Computed values

rhombohedral ScAlIn<sub>2</sub>O<sub>6</sub> in R3 was studied in HSE06 (remark: doubtful: it includes the strain energy of another functional's geometry), where its excess enthalpy over a mechanical mixture of R3 ScIn<sub>3</sub>O<sub>6</sub> and R3 ScAl<sub>3</sub>O<sub>6</sub> equals 34.85 meV atom⁻¹.
rhombohedral ordered ScAl<sub>2.5</sub>In<sub>0.5</sub>O<sub>6</sub> in R3 was studied in PBE (remark: doubtful: it includes the strain energy of another functional's geometry), where its excess enthalpy over a mechanical mixture of R3 ScIn<sub>3</sub>O<sub>6</sub> and R3 ScAl<sub>3</sub>O<sub>6</sub> equals 24.31 meV atom⁻¹.